Simulation summary

Calculations on substitutional Sn on the B site (SnB) in c-BAs (q = +1) with r²SCAN yield an on-site IFC of Sn (isotropic) of 20.0 eV/Å².

With HSE, we obtain for substitutional Sn on the Zn site (SnZn) in zinc blende ZnSe (q = +2) an on-site IFC of Sn (isotropic) of 12.2 eV/Å².

With HSE, we obtain for Sn on Si's site in β-Si3N4 [P63/m] (charge -2, Sn relaxed off the site, like an interstitial beside a vacancy) (remark: its small supercell probably lowers the symmetry) a smallest eigenvalue of the on-site force-constant matrix of Sn of 12.5 eV/Å², a middle eigenvalue of the on-site force-constant matrix of Sn of 12.6 eV/Å² and a largest eigenvalue of the on-site force-constant matrix of Sn of 24.4 eV/Å².

Calculations on substitutional Sn on the In site (SnIn) in wurtzite InN (q = +1) with HSE yield a smallest eigenvalue of the on-site force-constant matrix of Sn of 20.6 eV/Å², a middle eigenvalue of the on-site force-constant matrix of Sn of 21.5 eV/Å² and a largest eigenvalue of the on-site force-constant matrix of Sn of 21.5 eV/Å².